Calculated properties

Formula  Space group  Functional  Result
silver thiophosphate  I-42m  SevenNet-0 (machine-learned potential)  shear modulus (Hill average) 8.75 GPa; Young's modulus (Hill average) 24.76 GPa; elastic constant C11 59.97 GPa; elastic constant C12 48.93 GPa; elastic constant C13 43.07 GPa; elastic constant C33 52.36 GPa
WMoIrRu  Pmmm  DFT (PBEsol)  volume 15 Å³/atom